{"compound": "ZrTe1.5Se1.5", "space_group": "P21/m", "system": "randomly mixed alloy", "method": "hybrid DFT (HSE06)", "calculated energy gap [eV]": 0.26}
{"compound": "monoclinic BiInS2Te", "space_group": "P21/m", "system": "substitutional Mg impurity at the In site, at the defect's most favorable μ limit", "method": "r²SCAN+rVV10 with HSE06 band edges", "defect formation energy at the valence band maximum (q = +1) [eV]": 1.08, "defect formation energy at the valence band maximum (q = 0) [eV]": 1.20, "defect formation energy at the valence band maximum (q = -1) [eV]": 1.43}
{"compound": "triclinic C11H18CdO10", "space_group": "P-1", "system": "(101) face, terminated by H (out of H3O) over H2O (out of H3O) and O, from the bulk band edges", "method": "hybrid DFT (HSE06)", "EA [eV]": 1.07}
{"compound": "monoclinic Ca4GeN4", "space_group": "P21/c", "system": "antisite Ge on the N sublattice, 4e site at (0.4, 0.52, 0.61), most favorable growth conditions for the defect", "method": "r²SCAN with HSE06 band edges", "remark": "further charges may be stable", "ΔHf (EF = E_VBM + Eg/2) [eV]": 2.53}
{"compound": "orthorhombic InLaO4Sr", "space_group": "Pca21", "system": "substitutional Mg impurity at the In site", "method": "r²SCAN with HSE06 band edges", "remark": "further charges may be stable", "ZPL energy for electron capture by the 0 charge state [eV]": 3.35, "relaxation energy for electron capture in charge state 0 [eV]": 1.20, "average phonon energy for electron capture in charge state 0 [meV]": 47, "lower bound on the HR factor for electron capture at charge 0": 25.3, "classical CC-diagram barrier to nonradiative electron trapping by a defect of charge 0 [eV]": 0.97, "luminescence peak if a centre of charge 0 captures an electron radiatively [eV]": 2.16}
{"compound": "cubic Cd7HgTe8", "space_group": "F-43m", "system": "(100) face, terminated by a half-occupied layer of Cd over 4 Te, from the bulk band edges", "method": "hybrid DFT (HSE06)", "EA [eV]": 4.17}
{"compound": "trigonal Cs3Mo2NaO8", "space_group": "P-3m1", "system": "(01-11) face, terminated by a half-occupied layer of Cs over O", "method": "DFT (r2SCAN)", "filled surface-state position with respect to the VB maximum [eV]": 0.33, "isotropic part of the surface stress tensor (positive for tension) [N/m]": 0.4}
{"compound": "CsCl-type GaRh", "system": "(110) face, terminated by GaRh over GaRh", "method": "DFT (r2SCAN)", "change in distance of the outermost Rh atoms from the slab midplane on relaxation [angstrom]": -0.12, "change in distance of the outermost Ga atoms from the slab midplane on relaxation [angstrom]": 0.16}